MACE-MPA-0 (machine-learned potential) predicts that rhombohedral Hf1 Ni2 Si2 Ti1 in #160 has an elastic constant C44 of 71.14 GPa, a Voigt-Reuss-Hill Poisson ratio ν_VRH of 0.290, a v_L (polycrystal) of 5.887 km s⁻¹, a v_t (polycrystal) of 3.203 km s⁻¹ and an elastic Debye temperature θ_D of 429.1 K.

DFT (r2SCAN) predicts that Cr substituting for W (site 2 of 2) in trigonal Nb1 S8 Sn1 W2 in #156 (1 in 6) (remark: doubtful: the cells may be in different spin or electronic states, so their differences needn't come from the stated change) has a mean density of states in a window of roughly ±0.4 eV centred on E_F of 0.162 states/eV per atom and a net spin magnetic moment per cell of 2.448 μ_B.

r2SCAN+rVV10 predicts that the rhombohedral In1 S1 Sb1 Sn1 (11-20) surface in #160 (9.5 Å film) has an ionisation energy of 4.8 eV.

DFT (r2SCAN) predicts that a neutral Au-on-Ge antisite in monoclinic Au3 Ge1 Sr1 in #12 (30-atom cell) has a mean density of states in a window of roughly ±0.4 eV centred on E_F of 0.327 states/eV per atom.

DFT-PBEsol gives the (110) surface of YAgCuIn in F-43m (7.1 Å film) a mean density of states in a window of roughly ±0.2 eV centred on E_F of 0.657 states/eV per atom.

DFT (r2SCAN) gives a (100) film of ZrAgAl (about 11 Å thick, with Zn for the outermost Ag) a mean density of states in a window of roughly ±0.2 eV centred on E_F of 0.508 states/eV per atom.

SevenNet-0 (machine-learned potential) predicts that Bi substituting for Si in wurtz-kesterite Ag2FeSiS4 (1 in 4) has an energy of substitution of 1.5 eV.

DFT (r2SCAN) gives monoclinic Ag2 Hg1 S2 Se2 Si1 in #5 a cell parameter a of 13.00 Å, a unit cell dimension b of 5.688 Å and a c of 5.726 Å.

hybrid DFT (HSE06) gives P substituting for S in tetragonal Bi1 Ga1 O2 S1 in #99 (1 in 6) (remark: doubtful: it includes the strain energy of another functional's geometry) an energy of substitution of 2.6 eV.

PET-OMat-S (machine-learned potential) gives the monoclinic Bi1 Rh1 Sr1 (010) surface in #11 (6.8 Å film) a specific surface energy of 0.7 J/m2.

PBEsol+DMFT predicts that a (001) slab of Co2 Mn3 (about 9 Å thick ({11-21} on the underlying hexagonal axes), with Ir for the outermost Co) has a highest long-lived on-site d-electron moment in the paramagnetic (PM) phase of 3.529 μ_B and a maximum instantaneous local moment of a d shell of 3.704 μ_B.

PBE0 predicts that N substituting for As in triclinic As2 Ga1 In5 Sb4 in #1 (1 in 6) (remark: doubtful) has a computed max. energy gap near E_F of 0.398 eV and a computed electronic gap between occupied and empty levels of 0.398 eV.

hybrid DFT (HSE06) predicts that Cu substituting for Hg in tetragonal Hg1 Mg1 S4 Zn2 in #121 (1 in 4) has a computed max. energy gap near E_F of 2.230 eV, a computed electronic gap between occupied and empty levels of 0.000 eV and a maximum spin magnetic moment on a single atom of 0.359 μ_B.

mBEEF gives a neutral Si-on-Ge antisite (site 3 of 6) in SnSi7Ge8 in Pmm2 (32-atom cell, from the pure elements) (remark: doubtful: it includes the strain energy of another functional's geometry) a formation energy E_f of 0.0 eV.

optB88-vdW predicts that the tetragonal Cu1 Ta1 Ti1 (100) surface in #129 (8.0 Å film) has a workfunction of 3.8 eV.

hybrid DFT (HSE06) predicts that the orthorhombic As1 Ga2 In1 Sb2 (100) surface in #44 (8.6 Å film) has an ionisation energy of 5.1 eV.

mBEEF gives trigonal Mo3 N6 Ti1 Zr2 in #149 a mean density of states in a window of roughly ±0.4 eV centred on E_F of 0.334 states/eV per atom.

DFT (r2SCAN) gives tetragonal Al1 Au1 Cu1 In1 Te4 in #82 an average electron effective mass of 0.05 mₑ.

hybrid DFT (HSE06) gives the (10-10) surface of In3PAs2 in P-3m1 (3.4 Å film) a workfunction of 4.4 eV.

optB86b-vdW predicts that InAlS2 in C2/m has a mean density of states in a window of roughly ±0.4 eV centred on E_F of 0.071 states/eV per atom.

HSE06+D3(BJ) gives In substituting for Nb in Ta2NbMoSe8 in P-6m2 (1 in 4) (remark: doubtful: the cells may differ in a second way, such as a distortion that only some of them made, so their differences needn't come from the stated change) a mean density of states in a window of roughly ±0.4 eV centred on E_F of 0.304 states/eV per atom.

PBEsol+DMFT predicts that hexagonal Mn5 Ni1 in #189 has a highest long-lived on-site d-electron moment in the paramagnetic (PM) phase of 0.471 μ_B, a maximum instantaneous local moment of a d shell of 2.093 μ_B and a m*/m_band of 1.557.

DFT (r2SCAN) predicts that a nanosheet of Mo3 Re1 S10 Ta1 has an ionisation energy of 5.4 eV.

DFT-PBEsol gives the fluorite-type RaF2 (110) surface (11.2 Å film) a CBM depth below vacuum of 0.9 eV.